DFT results

- potassium mercury antimonide K4HgSb2 (#166): r2SCAN+rVV10 enthalpy of formation -0.54 eV atom⁻¹
- La5RuSn2 intermetallic (#55): r²SCAN enthalpy of formation -0.71 eV atom⁻¹
- CrPSe3 (#62): r2SCAN+rVV10 enthalpy of formation -0.41 eV atom⁻¹
- potassium nickel bromide K4NiBr6 (#167): r2SCAN+U+rVV10 enthalpy of formation -1.61 eV atom⁻¹
- SrCu3Au2 intermetallic (#191): r²SCAN enthalpy of formation -0.30 eV atom⁻¹
- C5H3CdN5O2 (#14): r2SCAN+rVV10 enthalpy of formation -0.15 eV atom⁻¹
- lanthanum gold antimonide La2Au3Sb (#69): r²SCAN enthalpy of formation -0.99 eV atom⁻¹
- Sm2Ru3Ge5 (Ibam): r²SCAN enthalpy of formation -0.69 eV atom⁻¹
- Er5Pt3 (P63/mcm): r²SCAN enthalpy of formation -1.14 eV atom⁻¹
- ZrTi2Co9 intermetallic (#166): r²SCAN enthalpy of formation -0.17 eV atom⁻¹
- CaAuBi intermetallic (#186): r2SCAN+rVV10 enthalpy of formation -0.76 eV atom⁻¹
- ε-vanadyl phosphate (#9): r²SCAN enthalpy of formation -2.43 eV atom⁻¹; vs measured: VO(PO4) (phase not stated): formation enthalpy -1658.5 kJ/mol (298 K)
- lanthanum yttrium telluride LaYTe2 (#160): r2SCAN+rVV10 enthalpy of formation -1.66 eV atom⁻¹
- KUSiO5(OH) (P21): r²SCAN enthalpy of formation -2.76 eV atom⁻¹
- cesium sodium zinc sulfide CsNaZnS2 (#15): r2SCAN+rVV10 enthalpy of formation -1.24 eV atom⁻¹
- Ba3Pt4In2 intermetallic (#12): r²SCAN enthalpy of formation -0.80 eV atom⁻¹
- FrSr2AtO6 (#146): r²SCAN enthalpy of formation -1.67 eV atom⁻¹
- Ta2V (Cmcm): r²SCAN enthalpy of formation -0.02 eV atom⁻¹
- rubidium beryllium manganese sulfide RbBeMnS3 (#63): r²SCAN enthalpy of formation -1.18 eV atom⁻¹
- Sr3Mg2Au4Ga2 intermetallic (#164): r²SCAN enthalpy of formation -0.64 eV atom⁻¹
- Sc2RuZn intermetallic (#123): r²SCAN enthalpy of formation -0.56 eV atom⁻¹
- Mg14CoGa intermetallic (#38): r²SCAN enthalpy of formation 0.04 eV atom⁻¹
- MgHf3Co4 intermetallic (#166): r²SCAN enthalpy of formation -0.30 eV atom⁻¹
- Ag4Au5 (I4/mmm): r²SCAN enthalpy of formation -0.07 eV atom⁻¹
- MnNi4Ga3 (R-3m): r²SCAN enthalpy of formation -0.37 eV atom⁻¹
- Sc4SnAsTe2 (#10): r²SCAN enthalpy of formation -1.25 eV atom⁻¹
- Ti3SiC (#62): r²SCAN enthalpy of formation -0.88 eV atom⁻¹
- strontium nickel fluoride Sr2Ni3F10 (#12): r2SCAN+U enthalpy of formation -3.06 eV atom⁻¹
- C15H14BrNO4 (#1): r2SCAN+rVV10 enthalpy of formation -0.25 eV atom⁻¹
- zirconium cobalt arsenide Zr2CoAs2 (#194): r²SCAN enthalpy of formation -1.02 eV atom⁻¹
- La2ScRhPd2Sn3 (#38): r²SCAN enthalpy of formation -0.92 eV atom⁻¹
- calcium cadmium fluoride CaCd4F10 (#139): r²SCAN enthalpy of formation -2.84 eV atom⁻¹